Relaxed structures from a DFT study of Ni on Al's site in ScAl7N8 (Cm)

They can include metastable forms and reference structures, such as a clean host or a free molecule. Learned potentials proposed many of the starting structures, and made any amorphous part.

A periodic cell (Al27N32NiSc4, charge -3), relaxed in DD-RSH-CAM:
64
Lattice="-5.0116 6.3218 5.4805 5.0116 6.3218 -5.4805 -5.0257 6.3218 -5.484" pbc="T T T"
Al 0.006 11.027 -8.199
N -0.613 9.45 -7.419
Al -2.484 9.455 -7.319
Al -2.418 12.636 -7.3
N -0.515 12.647 -7.298
N 2.404 6.414 -5.52
Sc 0.014 9.384 -5.478
Al -4.938 9.46 -5.458
N -3.005 9.464 -5.47
N 2.092 9.48 -5.475
N -2.911 12.645 -5.468
Al -5.009 15.816 -5.469
N -3.076 15.8 -5.485
Sc -4.978 12.632 -5.439
Ni 0.517 5.892 -5.097
Al -2.415 11.052 -4.553
Al -2.414 14.25 -4.567
Al -2.437 7.827 -4.549
Al 2.626 7.949 -4.523
N -5.566 10.93 -4.532
N -0.539 11.134 -4.547
N -5.56 14.324 -4.538
N -5.589 17.274 -4.471
N -0.615 7.874 -4.413
N -5.53 8.028 -4.446
Al 0.064 11.066 -2.78
Al -4.979 14.219 -2.768
N -3.045 14.256 -2.762
N -3.118 4.724 -2.677
N 1.988 4.731 -2.653
Al 0.054 4.775 -2.739
Al -4.954 7.935 -2.701
N -3.061 7.887 -2.711
Al 0.052 7.864 -2.744
N 1.979 7.888 -2.71
N -3.039 11.032 -2.749
Al -4.979 11.063 -2.738
N -5.614 12.649 -2.12
N -0.574 12.637 -2.04
N -0.59 6.323 -1.869
N -5.622 9.495 -1.919
Al -2.468 12.655 -1.887
N -0.495 3.133 -1.8
Al -2.409 3.16 -1.824
Al -2.48 6.305 -1.828
Al -7.502 9.489 -1.828
Al -2.388 9.455 -1.842
N -0.487 9.499 -1.834
Al -7.426 12.638 -1.833
Al -4.955 6.339 0.025
N -2.999 6.301 0.03
N -2.836 9.404 -0.034
Sc -4.916 9.664 0.007
N -8.076 12.641 -0.032
Sc -0.18 12.648 -0.025
Al -2.419 4.709 0.944
N -5.545 7.866 0.93
Al -2.408 7.898 0.938
Al -7.567 11.094 0.942
Al -2.527 11.057 0.905
N -5.795 11.059 1.138
N -3.059 4.726 2.735
Al -4.955 7.894 2.7
N -3.065 7.9 2.732

A periodic cell (Al27N32NiSc4, charge -3), relaxed in DD-RSH-CAM with forces of up to 0.11 eV/Å left:
64
Lattice="-5.0116 6.3218 5.4805 5.0116 6.3218 -5.4805 -5.0257 6.3218 -5.484" pbc="T T T"
Al 0.001 11.027 -8.196
N -0.623 9.452 -7.417
Al -2.494 9.464 -7.33
Al -2.422 12.635 -7.306
N -0.519 12.647 -7.299
N 2.471 6.415 -5.519
Sc 0.025 9.374 -5.484
N -2.998 9.465 -5.473
N 2.105 9.476 -5.474
N -2.908 12.643 -5.47
Al -5.013 15.808 -5.471
N -3.085 15.79 -5.493
Al -4.929 9.468 -5.441
Sc -4.975 12.632 -5.438
Ni 0.375 6.069 -5.223
Al -2.408 11.051 -4.558
N -0.532 11.119 -4.55
Al -2.407 14.251 -4.567
Al -2.447 7.822 -4.543
Al 2.648 7.948 -4.521
N -5.56 10.94 -4.515
N -5.562 14.318 -4.531
N -5.582 17.271 -4.473
N -0.621 7.857 -4.42
N -5.51 8.034 -4.437
N -3.029 11.034 -2.755
Al 0.07 11.06 -2.78
Al -4.979 14.221 -2.762
N -3.043 14.249 -2.759
N -3.133 4.723 -2.66
N 1.969 4.743 -2.694
Al 0.036 4.76 -2.73
Al -4.951 7.938 -2.693
N -3.059 7.89 -2.703
Al 0.051 7.855 -2.748
N 1.976 7.88 -2.718
Al -4.968 11.064 -2.716
N -5.603 12.653 -2.078
N -0.557 12.634 -2.049
N -0.591 6.316 -1.869
N -5.63 9.493 -1.915
Al -2.446 12.651 -1.885
N -0.489 3.126 -1.778
Al -2.404 3.158 -1.826
Al -2.482 6.304 -1.827
Al -7.507 9.481 -1.833
Al -2.389 9.46 -1.837
N -0.485 9.487 -1.84
Al -7.427 12.636 -1.83
Al -4.954 6.329 0.026
N -2.995 6.302 0.031
N -2.831 9.417 -0.027
Sc -4.929 9.679 0.008
N -8.067 12.632 -0.027
Sc -0.176 12.653 -0.029
Al -2.415 4.71 0.948
N -5.539 7.854 0.927
Al -2.413 7.901 0.941
Al -2.507 11.074 0.884
Al -7.587 11.073 0.957
N -5.827 10.986 1.183
N -3.054 4.723 2.737
Al -4.951 7.896 2.695
N -3.063 7.9 2.735
